Simulation summary

Q: What does r²SCAN+rVV10 give for the reaction SiH2(g) → SiH2* (addition to dangling bonds; the Si atom bridges the two sites) at an atom of a step's edge and a top atom bonded to it (bare C and bare Si) on otherwise H-covered 4H-SiC(0001) with bilayer steps (2.62 nm² cell)?
A: The length of the newly formed Si-C bond in the product is 1.91 Å and the product-state bond length of the newly formed Si–Si bond is 2.26 Å.